[LAK on r2SCAN geometries] am-InGaZnO4, O atom (bonded to 1 In, 1 Ga and 2 Zn; 3.97 Å from the defect) at interstitial H (charge -1; as a hydroxyl; nearest metals Zn at 2.3 Å, Ga at 2.4 Å, Zn at 2.6 Å, Ga at 2.7 Å and Zn at 2.7 Å) (remark: such values missed their lab check; a learned potential made the glass; the structure isn't a minimum in HSE06; it may ionize in a larger cell; metals trap two of the electrons, and in HSE06 such forms are almost never as stable as charge +1; includes a lasting rearrangement of the glass; the sign means little, as η is near 1): quadrupole coupling C_Q of ¹⁷O = -2.27 MHz